Within DFT (r2SCAN), the carbon–calcium complex (CAl–CaAl) in α-Al2O3 in R-3c (charge -2, atom: Ca with 6 O at 2.07 to 2.36 Å and 1 C at 2.79 Å, part of the defect) is found to have a ground-state q_Bader(Ca) of 1.51 e.

single Ca atom on free-standing ML 1H-WSe2 with an in-plane Se divacancy, both vacancies in the top face at adjacent sites (where it lands from above) was studied in r2SCAN+rVV10, where its net atomic charge of Ca from Bader analysis equals 1.42 e, its Hirshfeld magnetic moment of Ca equals 0.01 Bohr magnetons, its net magnetic moment (spin) equals 2 Bohr magnetons, its shortest Ca-W distance equals 3.08 angstrom and its shortest Ca-Se distance equals 3.10 angstrom.

Ca on Si's site in TaSi2 in P6222 was studied in DFT (r2SCAN), where its q_Bader(Ca) equals 1.10 e, its magnetic moment on the Ca atom equals 0 Bohr magnetons, its defect relaxation volume equals 14.6 Å^3, its minimum Ca-Si distance equals 2.70 angstrom and its minimum Ca-Ta distance equals 2.78 angstrom.

Ca on Hf's site next to interstitial Cu in monoclinic HfO2 in P21/c (charge +1, atom: Ca with 7 O at 2.20 to 2.38 Å and 1 Cu at 2.56 Å, part of the defect) was studied in DFT (r2SCAN), where its ground-state q_Bader(Ca) equals 1.53 e.

Within r2SCAN+rVV10, isolated Ca atom on a suspended pristine GaS monolayer (where it lands) is found to have a net atomic charge of Ca from Bader analysis of 1.52 e, a Hirshfeld magnetic moment of Ca of 0.00 Bohr magnetons, a net magnetic moment (spin) of 0.0 Bohr magnetons and a shortest Ca-S distance of 2.58 angstrom.

an added Ca atom in a-Ta3N5 (charge +2, mean over cells' lowest sites) was studied in DFT (r2SCAN) (remark: a learned potential made the glass), where its net atomic charge of Ca from Bader analysis equals 1.57 e and its net magnetic moment (spin) equals 0.0 Bohr magnetons.

Within DFT (r2SCAN), calcium at the tantalum position (CaTa) in Ta4N5 in I4/m is found to have a q_Bader(Ca) of 1.34 e, a magnetic moment on the Ca atom of 0 Bohr magnetons, a defect relaxation volume of 6.2 Å^3 and a minimum Ca-N distance of 2.22 angstrom.

Within DFT (r2SCAN), cleavage through a sheet of Ca on Ir sites in the (111) plane of Ir in Fm-3m (3.91 Ca per nm² or 1 per 4 primitive cells of the plane, neutral cell, cut between atomic planes 2.22 Å apart, with Ca in the crystal before cleaving) is found to have a q_Bader(Ca) of 1.21 e, a minimum Ca-Ir distance of 2.718 angstrom and an out-of-plane expansion at the sheet of 0.15 angstrom.